Calculated properties

Formula, Symmetry, Case, Theory, Remark, Result
Sr2SnS3(001) surface, C2/c, slab thickness = 11.9 Å, PBEsol, -, computed E_gap 1.86 eV
Hf3N4, C2/m, "Lu substituting for Hf (site 2 of 2), 1 in 12", r²SCAN, doubtful, substitutional energy 1.91 eV
ZrAgAl(010) surface, Cmcm, slab thickness = 8.0 Å, PBEsol, -, electron work function 4.58 eV
ZrCuGa, Pnma, -, r²SCAN, -, volume 16.4 Å3/atom
Fe5Pt2PdNi2, Pmmm, -, r²SCAN, doubtful: it includes the strain energy of another functional's geometry, heat of formation -0.18 eV per atom
Mg3Hf3Zr, P63/m, "neutral Hf interstitial, 28-atom cell", r²SCAN+SOC, -, "near-Fermi-level density of states (DOS, window half-width ≈ 0.4 eV) 0.716 states/eV per atom"
BaRhCu2, -, "thin (11-20)-oriented layer, thickness t ≈ 8 Å (ordered-cell indices)", LDA, -, electron work function 3.12 eV
Ga5PAs3Sb, Imm2, -, HSE06, doubtful: it includes the strain energy of another functional's geometry, heat of formation -0.40 eV per atom
Zr2Co2Sn(110) surface, Cmmm, slab thickness = 14.9 Å, r²SCAN+rVV10, -, surface energy 2.14 J/m2
CdZnS2, I-4m2, "In-for-Zn substitution, 1 of 8 replaced", r²SCAN, -, "a-axis lattice constant 8.038 angstrom; c-axis length 11.38 angstrom; ⟨dNN⟩ (dopant site, 4-fold coordination) 2.618 angstrom; per-atom volume change ΔV/V0 2.580 %"
WMoSSe3, Pmc2_1, -, rVV10, -, heat of formation -0.63 eV per atom
Sn3SiGe4, Cm, -, r²SCAN, -, "near-Fermi-level density of states (DOS, window half-width ≈ 0.4 eV) 0.076 states/eV per atom"
Rh2Co12NiPt, I4/mmm, -, r²SCAN, -, net magnetization 1.61 Bohr magnetons per atom
Sc2MoMn, P4mm, "(110) surface, 6.4 Å film", r²SCAN, -, mean nearest-neighbour (NN) spacing 2.587 angstrom; film thickness measured between the outermost atomic centers 4.747 angstrom; smallest interatomic separation 2.344 angstrom
Hf6FeNi, I4/mmm, -, PBEsol, -, volume 18.2 Å3/atom
HfZr4Zn5, P4/mmm, -, PBEsol, -, volume 17.7 Å3/atom